First-principles data

Q: What does BEEF-vdW on rev-vdW-DF2 geometries give for an ordered monolayer of the amine C6H7N (R-NH2 → RNH2*, R = phenyl) on bare monoclinic HfO2(-111) (remark: this kind of calculation missed its lab check; at one density or more, protons moved, so the layer isn't quite the equation's product)?
A: The grafting density that minimizes the energy per molecule (candidates 2.29 and 4.58) is 2.29 molecules/nm².

Task: estimate the rev-vdW-DF2 result for an ordered monolayer of the thiol C8H18S (R-SH → RS* + ½ H2, R = octyl) on bare Cu(111) (remark: this kind of calculation missed its lab check; without the metal adatoms that real thiolates bind).
Answer: coverage Γ of lowest E per molecule (tested at 3.64, 4.55 and 5.21) 3.64 molecules/nm²